Calculated properties

ωB97X-D3(BJ) gives gaseous InF3(OMe2)⁺ (doublet, in loosely held pieces, cation of: (dimethyl ether)trifluoroindium) a q_Hirshfeld(In) of 1.05 e, a least positive Hirshfeld charge at a single F center of -0.31 e, a highest Hirshfeld charge on any F atom of -0.28 e, a Hirshfeld spin density on In of 0.00, a lowest Hirshfeld spin population on a single F atom of 0.00 and a highest F Hirshfeld spin population of 0.01.